r2SCAN predicts that a Ga atom (bonded to 5 O; 3.84 Å from the defect) at interstitial H (charge +1; as a hydroxyl; nearest metals Ga at 2.4 Å, Ga at 2.4 Å, Ga at 2.8 Å, Ga at 3.0 Å and Ga at 3.3 Å) in amorphous Ga2O3 (remark: not checked against measurements; a learned potential made the glass; without the cell's charged background, about 0.2 eV higher per unit of positive charge; with the core hole its sign may differ) has an initial-state Ga 1s core-level binding energy shift relative to the Ga average in the defect-free film of 0.23 eV and a Ga 1s binding energy shift in the initial-state approximation, relative to the same atom without the defect of 0.01 eV.